Simulation summary

With r2SCAN meta-GGA, we obtain for monoclinic MgSc<sub>2</sub>Nb<sub>3</sub>N<sub>6</sub> [C2/m, #12] a bare conduction-electron plasma energy E<sub>p</sub> of 3.36 eV, a smallest principal value of unscreened ħω_p of 2.03 eV, a lowest plasmon energy of 2.42 eV, a width of the transparent window on the high-energy side of the plasmon of 0.00 eV, a Q<sub>LSP</sub> (−ε′/ε″) at 633 nm of 0.59 and an absorptance averaged over the solar spectrum in the opaque limit of 47 %. With r2SCAN+rVV10, we obtain for monoclinic Y<sub>6</sub>BiP<sub>2</sub>Se<sub>3</sub> [C2/m, #12] a bare conduction-electron plasma energy E<sub>p</sub> of 3.15 eV, a smallest principal value of unscreened ħω_p of 2.42 eV, a lowest plasmon energy of 16.50 eV, an absorptance averaged over the solar spectrum in the opaque limit of 59 %, a luminous transmittance of a 10 nm thick film of 62 % and a bandwidth of hyperbolic dispersion of 0.00 eV. With r2SCAN+rVV10, we obtain for orthorhombic NaEu<sub>2</sub>Se<sub>3</sub> [Immm, #71] a bare conduction-electron plasma energy E<sub>p</sub> of 1.03 eV, a smallest principal value of unscreened ħω_p of 0.76 eV, a lowest plasmon energy of 0.61 eV, a width of the transparent window on the high-energy side of the plasmon of 0.00 eV, an absorptance averaged over the solar spectrum in the opaque limit of 82 % and a luminous transmittance of a 10 nm thick film of 79 %. Calculations on Nb12ZnAl3 [Pmmm] with r2SCAN meta-GGA yield a bare conduction-electron plasma energy E<sub>p</sub> of 3.58 eV, a lowest plasmon energy of 19.01 eV, a Q<sub>LSP</sub> (−ε′/ε″) at 633 nm of 0.14, an absorptance averaged over the solar spectrum in the opaque limit of 35 %, a luminous transmittance of a 10 nm thick film of 18 % and a bandwidth of hyperbolic dispersion of 0.00 eV. Calculations on orthorhombic SrSn [Pnma, #62] with r2SCAN meta-GGA yield a bare conduction-electron plasma energy E<sub>p</sub> of 2.06 eV, a smallest principal value of unscreened ħω_p of 1.61 eV, a lowest plasmon energy of 11.25 eV, an absorptance averaged over the solar spectrum in the opaque limit of 59 %, a luminous transmittance of a 10 nm thick film of 24 % and a bandwidth of hyperbolic dispersion of 0.00 eV. With r2SCAN meta-GGA, we obtain for monoclinic Ca<sub>8</sub>Pd<sub>2</sub>Sn [C2/m, #12] a bare conduction-electron plasma energy E<sub>p</sub> of 2.42 eV, a smallest principal value of unscreened ħω_p of 1.97 eV, a lowest plasmon energy of 9.65 eV, a Q<sub>LSP</sub> (−ε′/ε″) at 633 nm of 0.53, an absorptance averaged over the solar spectrum in the opaque limit of 42 % and a luminous transmittance of a 10 nm thick film of 43 %. Calculations on monoclinic Zr<sub>2</sub>NiRh [P2<sub>1</sub>/m, #11] with r2SCAN meta-GGA yield a bare conduction-electron plasma energy E<sub>p</sub> of 3.97 eV, a smallest principal value of unscreened ħω_p of 3.59 eV, a lowest plasmon energy of 13.21 eV, a Q<sub>LSP</sub> (−ε′/ε″) at 633 nm of 0.07, an absorptance averaged over the solar spectrum in the opaque limit of 41 % and a luminous transmittance of a 10 nm thick film of 22 %. With r2SCAN meta-GGA, we obtain for orthorhombic Ho<sub>3</sub>Rh<sub>3</sub>Ga<sub>8</sub> [Immm, #71] a bare conduction-electron plasma energy E<sub>p</sub> of 3.18 eV, a smallest principal value of unscreened ħω_p of 2.35 eV, a lowest plasmon energy of 14.40 eV, an absorptance averaged over the solar spectrum in the opaque limit of 44 %, a luminous transmittance of a 10 nm thick film of 24 % and a bandwidth of hyperbolic dispersion of 0.00 eV. With r2SCAN meta-GGA, we obtain for tetragonal TaMn<sub>2</sub>Ga<sub>5</sub> [I4/mmm, #139] a bare conduction-electron plasma energy E<sub>p</sub> of 3.83 eV, a smallest principal value of unscreened ħω_p of 3.40 eV, a lowest plasmon energy of 16.20 eV, an absorptance averaged over the solar spectrum in the opaque limit of 44 %, a luminous transmittance of a 10 nm thick film of 19 % and a bandwidth of hyperbolic dispersion of 0.00 eV. With r2SCAN meta-GGA, we obtain for orthorhombic Ti<sub>3</sub>GaB<sub>4</sub> [Pmmm, #47] a bare conduction-electron plasma energy E<sub>p</sub> of 3.13 eV, a smallest principal value of unscreened ħω_p of 2.64 eV, a lowest plasmon energy of 20.80 eV, an absorptance averaged over the solar spectrum in the opaque limit of 46 %, a luminous transmittance of a 10 nm thick film of 25 % and a bandwidth of hyperbolic dispersion of 0.00 eV. Calculations on Zr2CuN [Cmcm] with r2SCAN meta-GGA yield a bare conduction-electron plasma energy E<sub>p</sub> of 3.38 eV, a smallest principal value of unscreened ħω_p of 2.72 eV, a lowest plasmon energy of 14.99 eV, a Q<sub>LSP</sub> (−ε′/ε″) at 633 nm of 0.20, an absorptance averaged over the solar spectrum in the opaque limit of 44 % and a luminous transmittance of a 10 nm thick film of 27 %. Calculations on monoclinic LaMg<sub>3</sub>Ag<sub>2</sub> [C2/m, #12] with r2SCAN meta-GGA yield a bare conduction-electron plasma energy E<sub>p</sub> of 3.81 eV, a smallest principal value of unscreened ħω_p of 3.08 eV, a lowest plasmon energy of 10.41 eV, a Q<sub>LSP</sub> (−ε′/ε″) at 633 nm of 0.80, an absorptance averaged over the solar spectrum in the opaque limit of 29 % and a luminous transmittance of a 10 nm thick film of 33 %. With r2SCAN meta-GGA, we obtain for tetragonal Nb<sub>2</sub>MnCo<sub>9</sub> [P4/mmm, #123] a bare conduction-electron plasma energy E<sub>p</sub> of 3.25 eV, a smallest principal value of unscreened ħω_p of 2.77 eV, a lowest plasmon energy of 15.77 eV, an absorptance averaged over the solar spectrum in the opaque limit of 37 %, a luminous transmittance of a 10 nm thick film of 12 % and a bandwidth of hyperbolic dispersion of 0.00 eV. Calculations on ScPd4Cu [Cmmm] with r2SCAN meta-GGA yield a bare conduction-electron plasma energy E<sub>p</sub> of 4.54 eV, a smallest principal value of unscreened ħω_p of 4.15 eV, a lowest plasmon energy of 8.59 eV, an absorptance averaged over the solar spectrum in the opaque limit of 41 %, a luminous transmittance of a 10 nm thick film of 19 % and a bandwidth of hyperbolic dispersion of 0.00 eV. With r2SCAN meta-GGA, we obtain for orthorhombic IrZn<sub>2</sub> [Cmcm, #63] a bare conduction-electron plasma energy E<sub>p</sub> of 5.22 eV, a smallest principal value of unscreened ħω_p of 4.06 eV, a lowest plasmon energy of 18.18 eV, an absorptance averaged over the solar spectrum in the opaque limit of 44 %, a luminous transmittance of a 10 nm thick film of 25 % and a bandwidth of hyperbolic dispersion of 0.00 eV. With r2SCAN meta-GGA, we obtain for orthorhombic Pt<sub>3</sub>Cd [Cmmm, #65] a bare conduction-electron plasma energy E<sub>p</sub> of 6.70 eV, a smallest principal value of unscreened ħω_p of 5.91 eV, a lowest plasmon energy of 22.24 eV, a Q<sub>LSP</sub> (−ε′/ε″) at 633 nm of 0.60, an absorptance averaged over the solar spectrum in the opaque limit of 28 % and a luminous transmittance of a 10 nm thick film of 25 %. Calculations on tetragonal SrPd<sub>2</sub>GaSn [P4/nmm, #129] with r2SCAN meta-GGA yield a bare conduction-electron plasma energy E<sub>p</sub> of 4.88 eV, a smallest principal value of unscreened ħω_p of 4.09 eV, a lowest plasmon energy of 11.55 eV, a Q<sub>LSP</sub> (−ε′/ε″) at 633 nm of 0.95, an absorptance averaged over the solar spectrum in the opaque limit of 31 % and a luminous transmittance of a 10 nm thick film of 42 %. Calculations on rhombohedral Rh<sub>3</sub>PdIn<sub>4</sub> [R-3m, #166] with r2SCAN meta-GGA yield a bare conduction-electron plasma energy E<sub>p</sub> of 4.98 eV, a smallest principal value of unscreened ħω_p of 4.68 eV, a lowest plasmon energy of 12.17 eV, a Q<sub>LSP</sub> (−ε′/ε″) at 633 nm of 0.18, an absorptance averaged over the solar spectrum in the opaque limit of 43 % and a luminous transmittance of a 10 nm thick film of 40 %. Calculations on orthorhombic CaIrZn<sub>2</sub> [Cmcm, #63] with r2SCAN meta-GGA yield a bare conduction-electron plasma energy E<sub>p</sub> of 4.18 eV, a smallest principal value of unscreened ħω_p of 3.13 eV, a lowest plasmon energy of 10.01 eV, a Q<sub>LSP</sub> (−ε′/ε″) at 633 nm of 0.35, an absorptance averaged over the solar spectrum in the opaque limit of 38 % and a luminous transmittance of a 10 nm thick film of 23 %. With r2SCAN meta-GGA, we obtain for monoclinic EuGa [C2/m, #12] a bare conduction-electron plasma energy E<sub>p</sub> of 1.73 eV, a smallest principal value of unscreened ħω_p of 1.50 eV, a lowest plasmon energy of 12.22 eV, a Q<sub>LSP</sub> (−ε′/ε″) at 633 nm of 0.10, an absorptance averaged over the solar spectrum in the opaque limit of 46 % and a luminous transmittance of a 10 nm thick film of 30 %. With r2SCAN meta-GGA, we obtain for rhombohedral Ta<sub>2</sub>RhC [R-3m, #166] a bare conduction-electron plasma energy E<sub>p</sub> of 4.64 eV, a smallest principal value of unscreened ħω_p of 2.78 eV, a lowest plasmon energy of 23.02 eV, an absorptance averaged over the solar spectrum in the opaque limit of 39 %, a luminous transmittance of a 10 nm thick film of 21 % and a bandwidth of hyperbolic dispersion of 0.00 eV. With r2SCAN meta-GGA, we obtain for BaOs2Si2 [Fddd] a bare conduction-electron plasma energy E<sub>p</sub> of 2.30 eV, a smallest principal value of unscreened ħω_p of 1.87 eV, a lowest plasmon energy of 16.67 eV, an absorptance averaged over the solar spectrum in the opaque limit of 56 %, a luminous transmittance of a 10 nm thick film of 33 % and a bandwidth of hyperbolic dispersion of 0.00 eV. With r2SCAN meta-GGA, we obtain for cubic NdMg<sub>2</sub>Ag [Fm-3m, #225] a bare conduction-electron plasma energy E<sub>p</sub> of 2.76 eV, a lowest plasmon energy of 10.75 eV, an absorptance averaged over the solar spectrum in the opaque limit of 47 %, a luminous transmittance of a 10 nm thick film of 27 % and a mean ε2 over 800–2500 nm (interband only, no Drude term) of 29. With r2SCAN meta-GGA, we obtain for rhombohedral Li<sub>3</sub>Rh<sub>2</sub>Ga<sub>3</sub> [R3m, #160] a bare conduction-electron plasma energy E<sub>p</sub> of 5.37 eV, a smallest principal value of unscreened ħω_p of 3.21 eV, a lowest plasmon energy of 13.75 eV, a Q<sub>LSP</sub> (−ε′/ε″) at 633 nm of 0.84, an absorptance averaged over the solar spectrum in the opaque limit of 29 % and a luminous transmittance of a 10 nm thick film of 38 %.